First-principles data

| formula | system | theory | mean bond length of Zn [Å] |
|---|---|---|---|
| GaN (wurtzite), Zn content 8.33% and Si content 8.33% of cation sites | (0001)-oriented film at +2% biaxial strain, single Ga40Zn4Si4N48 special quasirandom structure | r²SCAN+rVV10 | 2.032 |